r2SCAN+rVV10, harmonic gives orthorhombic HgZn3Te4 (No. 31) a square root of the one-axis MSD of tellurium atoms at 298 K from vdW-corrected r²SCAN of 0.1137 Å. r2SCAN+rVV10, harmonic gives rhombohedral Zn4TeSe3 (No. 160) a square root of the one-axis MSD of tellurium atoms at 298 K from vdW-corrected r²SCAN of 0.1034 Å.